Ir (space group Fm3̄m), self-supporting film (orientation (100), thickness 0.77 nm), 4 atomic layers, with 6.7 H atoms/nm² adsorbed in an ordered layer on the top face by RPBE on rescaled r2SCAN geometries (remark: not checked against measurements) → surface binding energy per adsorbed H atom with respect to ½ H₂ (negative if favourable, not ZPE-corrected) -0.58 eV
CoSi₂ (space group Fm3̄m), self-supporting film (orientation (110), thickness 0.75 nm), 4 atomic layers, with 5 H atoms/nm² adsorbed in an ordered layer on the top face by RPBE on rescaled r2SCAN geometries (remark: not checked against measurements) → surface binding energy per adsorbed H atom with respect to ½ H₂ (negative if favourable, not ZPE-corrected) -0.17 eV